Computed values

Calculations on a surface O atom (bonded to H and In, and to Al of the adsorbate; 0.7 Å above the adsorbate-free surface's top heavy atom) beside the adsorbed product of the step O-H* + O-AlMeCl* → (O)2AlCl* + CH4 (earlier: AlMe2Cl monomer binds at O-H and loses Me as CH4) on a-InGaZnO$_4$ with OH coverage of 6.9 nm⁻² (coverage 0.86 per nm²) with HSE06 ΔSCF on r2SCAN+rVV10 geometries (remark: its lab check passed, but had no case like this; one small patch, and a learned potential made the glass; the surface is metastable, as it has a lower form; the product may have lower forms) yield a BE(O 1s) relative to E$_{vac}$ of the surface prior to adsorption (single-line experimental calibration) of 536.66 eV and an O 1s chemical shift referenced to the substrate's own O 1s line of 2.13 eV.
Calculations on an O atom (bonded to O, and to N of the surface) of intact adsorbed O3 on HfO$_2$(001) (monoclinic, aminated, 3.8 bridging NH$_2$ + 3.8 bridging OH per nm²) (coverage 0.95 per nm²) with PBEsol ΔSCF on r2SCAN+rVV10 geometries (remark: its lab check passed, but had no case like this; the surface is metastable, as it has a lower form; at best metastable, as a reacted form is lower; a bond of the surface opens; less sure, as electrons probably drifted into a level that the hole pulls down) yield a BE(O 1s) relative to E$_{vac}$ of the surface prior to adsorption (single-line experimental calibration) of 538.51 eV and an O 1s chemical shift referenced to the substrate's own O 1s line of 3.70 eV.
Calculations on a surface O atom (bonded to Si, and to O of the adsorbate; 2.0 Å below the adsorbate-free surface's top heavy atom) beside adsorbed atomic O on F-terminated amorphous SiO$_2$ (4.1 F nm⁻²) (coverage 0.69 per nm²) with r2SCAN ΔSCF on r2SCAN+rVV10 geometries (remark: its lab check passed, but had no case like this; one small patch, and a learned potential made the glass; the surface is metastable, as it has a lower form; a bond of the surface opens; less sure, as electrons probably drifted into a level that the hole pulls down) yield a BE(O 1s) relative to E$_{vac}$ of the surface prior to adsorption (single-line experimental calibration) of 539.61 eV, an O 1s chemical shift referenced to the substrate's own O 1s line of 0.81 eV and an O 1s final-state shift vs. the substrate line of -0.30 eV.
Calculations on an O atom (bonded to C and Si, and to W of the surface; one of 2 alike) of intact adsorbed Si(OEt)4 on bare W(110) (coverage 0.88 per nm²) with RPBE ΔSCF on r2SCAN+rVV10 geometries (remark: its lab check passed, but had no case like this; partly dissociated, with a bond stretched by over 18%; at best metastable, as a reacted form is lower) yield an O 1s BE (vs. E$_F$, one-point calibration to experiment) of 532.15 eV.
Calculations on an O atom (bonded to H and C, and to Al of the surface; donating an H bond to O) of intact adsorbed MeOH on clean α-Al$_2$O$_3$(1-102) (coverage 0.82 per nm²) with HSE06 ΔSCF on r2SCAN+rVV10 geometries yield a BE(O 1s) relative to E$_{vac}$ of the surface prior to adsorption (single-line experimental calibration) of 538.67 eV and an O 1s chemical shift referenced to the substrate's own O 1s line of 2.76 eV.
With PBEsol ΔSCF on r2SCAN+rVV10 geometries, we obtain for a surface O atom (bonded to H and Ta, and to Al of the adsorbate; 2.2 Å below the adsorbate-free surface's top heavy atom) beside the adsorbed product of the step O-AlEt2* + H2O → O-AlEt(OH)* + C2H6 (earlier: AlEt3 monomer binds at O-H and loses Et as C2H6) on a-Ta$_2$O$_5$ with OH coverage of 4.7 nm⁻² (coverage 0.79 per nm²) (remark: its lab check passed, but had no case like this; one small patch, and a learned potential made the glass; the surface is metastable, as it has a lower form; the product may have lower forms) a BE(O 1s) relative to E$_{vac}$ of the surface prior to adsorption (single-line experimental calibration) of 536.59 eV and an O 1s chemical shift referenced to the substrate's own O 1s line of 1.24 eV.
Calculations on a surface O atom (bonded to 3 Pt, and to Si of the adsorbate; 0.2 Å above the adsorbate-free surface's top heavy atom) beside reacted SiMe3Cl (split into C3H9Si (on O) and Cl (on Pt)) on Pt(111) with one fcc-bound O atom per four top-layer Pt atoms (2×2 periodicity) (coverage 0.94 per nm²) with r2SCAN ΔSCF on r2SCAN+rVV10 geometries (remark: its lab check passed, but had no case like this; other products may be lower) yield an O 1s BE (vs. E$_F$, one-point calibration to experiment) of 530.34 eV.
Calculations on a surface O atom (bonded to 2 Ti, and to Si of the adsorbate; 0.2 Å above the adsorbate-free surface's top heavy atom) beside the adsorbed product of the step Si2Cl6 → SiCl3* + SiCl3* (SiCl3 = trichlorosilyl) on bare (110)-oriented surface of rutile-structured TiO$_2$ (coverage 0.87 per nm²) with r2SCAN ΔSCF on r2SCAN+rVV10 geometries (remark: its lab check passed, but had no case like this; the product may have lower forms) yield a BE(O 1s) relative to E$_{vac}$ of the surface prior to adsorption (single-line experimental calibration) of 536.96 eV, an O 1s chemical shift referenced to the substrate's own O 1s line of 0.90 eV, an initial-state component of the O 1s binding energy shift with respect to the substrate line of 0.01 eV and an O 1s final-state shift vs. the substrate line of 0.89 eV.
With r2SCAN ΔSCF on r2SCAN+rVV10 geometries, we obtain for an O atom (bonded to S, and to 2 Mo of the surface; one of 2 alike) of intact adsorbed SO2 on bare Mo(110) slab (coverage 0.89 per nm²) (remark: at best metastable, as a reacted form is lower) an O 1s BE (vs. E$_F$, one-point calibration to experiment) of 530.99 eV.
With HSE06 ΔSCF on r2SCAN+rVV10 geometries, we obtain for a surface O atom (bonded to H and Zn, and to Zn of the adsorbate; 0.6 Å above the adsorbate-free surface's top heavy atom) beside the adsorbed product of the step O-H* + ZnMe2 → O-ZnMe* + CH4 on hydroxylated wurtzite ZnO(0001), with 5.6 bridging OH per nm² (coverage 0.92 per nm²) (remark: its lab check passed, but had no case like this; the slab has an unscreened polarization field; the slab's own field lowers the top's lines by roughly 0.2 eV against the substrate's; the product may have lower forms) a BE(O 1s) relative to E$_{vac}$ of the surface prior to adsorption (single-line experimental calibration) of 534.53 eV and an O 1s chemical shift referenced to the substrate's own O 1s line of 1.42 eV.